| Formula | Space group | Case | Theory | Remark | Result |
|---|---|---|---|---|---|
| the gas-phase ligand exchange TiF4 + BBr3 → TiBrF3 + BBr2F | - | - | r²SCAN-D4//ωB97X-D3(BJ) | not checked against measurements | activation enthalpy at 298 K (from separated reactants, singlet path) 16.6 kJ/mol |
| 3C-SiC | - | Mg_Si defect, net spin moment: 2 μB for charge 0, 1 μB for charge -1 | HSE06 hybrid DFT | - | transition level above valence band (0/-1) 0.79 eV; transition level below conduction band (0/-1) 1.43 eV |
| diamond cubic Si | Fd-3m | Be on Si's site, charge -1, spin 1/2, about Cs symmetry, nucleus: Si with 1 Be at 2.21 Å and 3 Si at 2.35 to 2.38 Å, 3.64 Å from the atom with the most spin, mean of 2 alike | HSE06 hybrid DFT | probably depends on the cell's size | net spin on the atom (in its Voronoi cell) 0.030 electrons; net s spin on the atom (in its PAW sphere) 0.002 electrons; net p spin on the atom (in its PAW sphere) 0.012 electrons; net d spin on the atom (in its PAW sphere) 0.002 electrons |
| CoSi₂ | #225 | free-standing 1.13 nm thick (110) film, 6 atomic planes, ordered array of 5 N adatoms per nm² on the upper surface, at 300 K, current flow in the [001] direction | RPBE on rescaled r²SCAN geometries | not checked against measurements | ballistic conductance per width 6.06 G₀/nm; ballistic conductance per cross-sectional area 0.411 ×10¹⁵ S/m²; ratio to the bulk's ballistic conductance per area 0.522; ratio to the bulk's conductivity (at the same constant relaxation time) 0.227; ratio to the clean film's ballistic conductance (along the same crystal direction) 1.11 |
| (101) face of alpha-cristobalite SiO₂ carrying 4.9 hydroxyls per square nanometre as single silanols | - | C atom (in C7H12HfNO2; bonded to H, 2 C and Hf; one of 5 alike) of the adsorbed product of the step O-Hf(C5H5)(NMe2)2* + H2O2 → O-Hf(C5H5)(NMe2)(OOH)* + HNMe2 (earlier: HfCp(NMe2)3 binds at O-H and loses NMe2 as HNMe2), 0.61 nm⁻² coverage | r²SCAN ΔSCF on r²SCAN+rVV10 geometries | not checked against measurements; the product may have lower forms | core-level C 1s binding-energy shift (relative to C bonded to H, 2 C and Hf in gaseous HfCp(NMe2)3) 0.04 eV |
| elementary step Ru(CH₂C(CH)CH₂)* ⟶ Ru* + CH₂C(CH)CH₂* on Al/Ru-terminated RuAl(110) | - | - | r²SCAN+rVV10//rev-vdW-DF2 | the same calculation in rev-vdW-DF2 missed its lab check; the barrier may be far too high, as the path may not begin at the reactant's lowest pose; the slab's lower magnetic state isn't used | activation barrier from the adsorbed reactant 1.11 eV |
| GaN | - | S_N-Mn_Ga associate, charge +1, spin 2, about Cs symmetry, nucleus: Mn with 3 N at 1.90 to 1.97 Å and 1 S at 2.34 Å, part of the defect and with the most spin | DD-PBE0 on HSE06 geometries | transition-metal guests' couplings missed their lab check; the orbital term is left out, and may be large | isotropic ⁵⁵Mn hyperfine coupling a -51.7 MHz; axial ⁵⁵Mn hyperfine coupling b (A∥ = a + 2b) 19.7 MHz |
| Ir(111), with a quarter layer of O in fcc hollows (2×2) | - | C atom (bonded to 2 H and 2 C; one of 5 alike) of intact adsorbed (1,5-cyclooctadiene)(ethylcyclopentadienyl)iridium, coverage 0.98 per nm² | r²SCAN ΔSCF on r²SCAN+rVV10 geometries | its lab check passed, but had no case like this; the hole is probably overscreened in this small cell; a charge-transfer final state, so the main line may lie higher | core-level C 1s binding energy (from the Fermi level, calibrated to one measured line) 285.42 eV |